Calculated properties

monoclinic Tl$_3$Li$_2$NaBr$_6$ [No. 12]
functional: r2SCAN+rVV10
first-neighbor distance r(Li–Br): 2.72 Å
first-neighbor distance r(Na–Br): 2.91 Å
first-neighbor distance r(Tl–Br): 3.18 Å

tetragonal Sc$_4$La$_2$Si$_3$O$_2$ [No. 139]
functional: DFT-r2SCAN
first-neighbor distance r(Sc–O): 2.16 Å
first-neighbor distance r(La–O): 2.64 Å
first-neighbor distance r(Sc–Si): 2.81 Å

rhombohedral Ru$_4$WSc$_3$ [No. 166]
functional: DFT-r2SCAN
first-neighbor distance r(W–Ru): 2.62 Å
first-neighbor distance r(Sc–Ru): 2.66 Å

monoclinic Pd$_4$Ni$_5$Co$_2$ [No. 12]
functional: DFT-r2SCAN
nearest-neighbour Ni–Ni distance: 2.39 Å
nearest-neighbour Co–Co distance: 2.42 Å
first-neighbor distance r(Co–Pd): 2.53 Å
first-neighbor distance r(Ni–Pd): 2.53 Å

monoclinic Pd$_3$Sr$_2$O$_8$ [No. 12]
functional: DFT-r2SCAN
first-neighbor distance r(Pd–O): 1.98 Å
first-neighbor distance r(Sr–O): 2.39 Å

tetragonal Rh$_6$WZr [No. 123]
functional: DFT-r2SCAN
nearest-neighbour Rh–Rh distance: 2.65 Å
first-neighbor distance r(W–Rh): 2.70 Å
first-neighbor distance r(Zr–Rh): 2.75 Å

orthorhombic In$_4$RuY [No. 51]
functional: DFT-r2SCAN
first-neighbor distance r(Ru–In): 2.61 Å
first-neighbor distance r(Y–Ru): 2.91 Å

orthorhombic AlCr$_5$ [No. 65]
functional: DFT-r2SCAN
nearest-neighbour Cr–Cr distance: 2.50 Å
first-neighbor distance r(Cr–Al): 2.59 Å

tetragonal Bi$_2$Ag$_6$Ba [No. 123]
functional: r2SCAN+rVV10
nearest-neighbour Ag–Ag distance: 2.82 Å
first-neighbor distance r(Ag–Bi): 2.89 Å
first-neighbor distance r(Ba–Bi): 3.71 Å

CaIn4SnS8 [R3m]
functional: r2SCAN+rVV10
first-neighbor distance r(In–S): 2.51 Å
first-neighbor distance r(Ca–S): 2.63 Å
first-neighbor distance r(Sn–S): 2.71 Å

triclinic RbGe$_2$SbCl$_8$ [No. 2]
functional: r2SCAN+rVV10
first-neighbor distance r(Ge–Cl): 2.25 Å
first-neighbor distance r(Sb–Cl): 2.60 Å
first-neighbor distance r(Rb–Cl): 3.25 Å

monoclinic C$_4$H$_6$O$_3$S$_2$ [No. 14]
functional: r2SCAN+rVV10
first-neighbor distance r(H–O): 1.01 Å
first-neighbor distance r(C–H): 1.09 Å
first-neighbor distance r(C–O): 1.23 Å
first-neighbor distance r(C–S): 1.64 Å

tetragonal Ni$_4$La$_2$Sb$_3$As [No. 115]
functional: DFT-r2SCAN
first-neighbor distance r(Ni–As): 2.48 Å
first-neighbor distance r(Ni–Sb): 2.48 Å
first-neighbor distance r(La–Ni): 3.31 Å

monoclinic SnTlKTe$_2$ [No. 12]
functional: r2SCAN+rVV10
first-neighbor distance r(Sn–Te): 2.86 Å
first-neighbor distance r(Tl–Te): 3.08 Å
first-neighbor distance r(K–Te): 3.49 Å

monoclinic GaMg$_3$Ca$_2$ [No. 8]
functional: DFT-r2SCAN
first-neighbor distance r(Mg–Ga): 2.72 Å
first-neighbor distance r(Ca–Ga): 3.20 Å
first-neighbor distance r(Ca–Mg): 3.31 Å

Na2GeO2(OH)2·5H2O [P21]
functional: r2SCAN+rVV10
first-neighbor distance r(O–H): 0.97 Å
first-neighbor distance r(Ge–O): 1.73 Å
first-neighbor distance r(Na–O): 2.26 Å

hexagonal Au$_3$AgPd$_3$ [No. 176]
functional: DFT-r2SCAN
first-neighbor distance r(Pd–Au): 2.78 Å
first-neighbor distance r(Ag–Au): 2.82 Å

trigonal Ac$_3$TmP$_2$N$_6$ [No. 164]
functional: DFT-r2SCAN
first-neighbor distance r(P–N): 1.68 Å
first-neighbor distance r(Tm–N): 2.27 Å
first-neighbor distance r(Ac–N): 2.69 Å

triclinic C$_{20}$H$_{16}$FeN$_6$O$_{10}$ [No. 2]
functional: r2SCAN+rVV10
first-neighbor distance r(O–H): 0.97 Å
first-neighbor distance r(N–H): 1.02 Å
first-neighbor distance r(C–H): 1.08 Å
first-neighbor distance r(C–O): 1.23 Å
first-neighbor distance r(C–N): 1.33 Å
nearest-neighbour C–C distance: 1.38 Å

monoclinic InPd$_2$Ca$_8$ [No. 12]
functional: DFT-r2SCAN
first-neighbor distance r(Ca–Pd): 3.02 Å
first-neighbor distance r(Ca–In): 3.31 Å

Mg2NiRh [P4/mmm]
functional: DFT-r2SCAN
first-neighbor distance r(Mg–Ni): 2.64 Å
first-neighbor distance r(Mg–Rh): 2.65 Å

LaY3Au4 [R-3m]
functional: DFT-r2SCAN
first-neighbor distance r(Y–Au): 2.98 Å
first-neighbor distance r(La–Au): 3.22 Å

V3Mn4Fe [P4/mmm]
functional: DFT-r2SCAN
first-neighbor distance r(V–Mn): 2.53 Å
first-neighbor distance r(Mn–Fe): 2.58 Å

monoclinic TlH$_2$I$_3$ [No. 15]
functional: r2SCAN+rVV10
first-neighbor distance r(H–I): 1.74 Å
first-neighbor distance r(Tl–I): 3.43 Å

tetragonal RuFeScSi$_2$ [No. 119]
functional: DFT-r2SCAN
nearest-neighbour Si–Si distance: 2.34 Å
first-neighbor distance r(Fe–Si): 2.36 Å
first-neighbor distance r(Ru–Si): 2.36 Å
first-neighbor distance r(Sc–Si): 2.96 Å

monoclinic GaHTe [No. 8]
functional: r2SCAN+rVV10
nearest-neighbour H–H distance: 0.74 Å
nearest-neighbour Ga–Ga distance: 2.43 Å
first-neighbor distance r(Ga–Te): 2.66 Å

CuNiF5 [P-1]
functional: r2SCAN+U
first-neighbor distance r(Ni–F): 1.83 Å
first-neighbor distance r(Cu–F): 1.86 Å

cubic TiAu$_3$NaSe$_4$ [No. 215]
functional: r2SCAN+rVV10
first-neighbor distance r(Ti–Se): 2.46 Å
first-neighbor distance r(Au–Se): 2.59 Å
first-neighbor distance r(Na–Se): 2.84 Å

tetragonal Sn$_3$Zn$_4$MgSr$_2$ [No. 115]
functional: DFT-r2SCAN
first-neighbor distance r(Zn–Sn): 2.65 Å
first-neighbor distance r(Mg–Zn): 2.78 Å
first-neighbor distance r(Sr–Sn): 3.43 Å

monoclinic IrRbHCl$_6$ [No. 6]
functional: r2SCAN+rVV10
first-neighbor distance r(H–Cl): 1.40 Å
first-neighbor distance r(Ir–Cl): 2.31 Å
first-neighbor distance r(Rb–Cl): 3.37 Å

Ba8SrAu5 [C2/m]
functional: DFT-r2SCAN
first-neighbor distance r(Ba–Au): 3.26 Å
first-neighbor distance r(Ba–Sr): 4.71 Å

Dy3ONS2 [C2/m]
functional: DFT-r2SCAN
first-neighbor distance r(Dy–N): 2.15 Å
first-neighbor distance r(Dy–O): 2.24 Å
first-neighbor distance r(Dy–S): 2.73 Å